{"compound": "pristine W(110)", "system": "surface W atom (bonded to H and 10 W, and to C and Pt of the adsorbate; 0.1 Å above the adsorbate-free surface's top heavy atom) beside intact adsorbed Pt(MeCp)Me3, adsorption density 0.88 nm⁻²", "method": "r2SCAN ΔSCF on r2SCAN+rVV10 geometries", "remark": "its lab check passed, but had no case like this; partly dissociated, with a bond stretched by over 18%; at best metastable, as a reacted form is lower", "W 4f7/2 binding energy (referenced to the Fermi level, calibrated to one measured line) [eV]": 31.43, "binding energy offset of the tungsten 4f7/2 photoemission peak from the substrate's own peak [eV]": 0.04, "initial-state term of ΔE_B(W 4f7/2) relative to the substrate line [eV]": 0.16, "final-state contribution to the W 4f7/2 core-level shift relative to the substrate peak [eV]": -0.12}